GaCo3Mn2 (#164), neutral antisite manganese on the cobalt sublattice (MnCo) (next to 3 Ga and 5 Mn), relative to the pure elements, supercell of 36 atoms
functional: r2SCAN
formation energy: 0.67 eV

Au5AgTi4 (#65)
functional: MACE-MPA-0 (machine-learned potential)
shear modulus (Hill average): 35.78 GPa
Young's modulus (Hill average): 99.02 GPa
highest zone-centre vibration of the computed cell: 218.9 cm⁻¹
Poisson's ratio (Hill average): 0.384
longitudinal speed of sound in a polycrystal: 3.921 km/s
transverse speed of sound in a polycrystal: 1.703 km/s

CoRhRu (#156)
functional: PBEsol+DMFT
largest lasting moment of a d shell in the paramagnet: 0.591 μB
largest instantaneous moment of a d shell: 1.615 μB

wolframite-type zinc molybdenum oxide, hydrogen incorporated on the oxygen sublattice (HO) (2-fold site), 1/16 substitution
functional: r2SCAN
substitution energy: 3.94 eV